Simulation summary

Formula  System  Method  Remark  Result
amorphous HfO2 with 6.7 OH per nm²  Hf(NO3)4 adsorbed on a full inhibitor layer of (dimethylamino)trimethylsilane (bound by SiMe3(NMe2) + H* → SiC3H9* + C2H7N; 2.5 per nm²), 1.19 nm² cell, gas at 10 Pa  transition-state theory on HSE06-D3(BJ)//r2SCAN+rVV10  not checked against measurements; it binds more strongly between the inhibitors; one patch of a glass that a learned potential made; rates may be too high at low temperature; with estimated vibrations  log10 of the equilibrium fractional coverage by the intact molecule at 250 °C, ignoring reactions -8.1
pristine (100) surface of TiN  MoO2Cl2 adsorbed on a full inhibitor layer of 1,3-diisopropylimidazol-2-ylidene (bound by IiPr → C9H15N2* + ½ H2; 1.7 per nm²), less one molecule per cell,, lateral cell area 1.78 nm², under 10 Pa of gas  transition-state theory on optB88-vdW//r2SCAN+rVV10  not checked against measurements; its electronic state is in doubt; with estimated vibrations  log10 of the equilibrium fractional coverage by the intact molecule at 400 °C, ignoring reactions 0.0
pristine W(110)  tetrakis(dimethylamido)zirconium adsorbed on a full inhibitor layer of butanethiol (bound by BuSH → C4H9S* + ½ H2; 6.1 per nm²), less one molecule per cell,, lateral cell area 1.48 nm², under 10 Pa of gas  transition-state theory on optB88-vdW//r2SCAN+rVV10  not checked against measurements; the reference layer relaxed to a lower form; with estimated vibrations  log10 of the equilibrium fractional coverage by the intact molecule at 250 °C, ignoring reactions -7.3
a-SiO$_{2}$ (4.1 OH/nm²)  MoO2Cl2 adsorbed on a full inhibitor layer of octylphosphonic acid (bound by OctPO3H2 + OH* → PC8H18O3* + H2O; 4.1 per nm²), lateral cell area 1.45 nm², under 10 Pa of gas  transition-state theory on optB88-vdW//r2SCAN+rVV10  not checked against measurements; one patch of a glass that a learned potential made; the slab has a lower form; with estimated vibrations  log10 of the equilibrium fractional coverage by the intact molecule at 400 °C, ignoring reactions -8.6
pristine Cu(111)  dicarbonyl(cyclopentadienyl)cobalt adsorbed on a full inhibitor layer of butanethiol (bound by BuSH → C4H9S* + ½ H2; 6.1 per nm²), lateral cell area 1.48 nm², under 10 Pa of gas  transition-state theory on rev-vdW-DF2//r2SCAN+rVV10  not checked against measurements; with estimated vibrations  log10 of the equilibrium fractional coverage by the intact molecule at 250 °C, ignoring reactions -10.7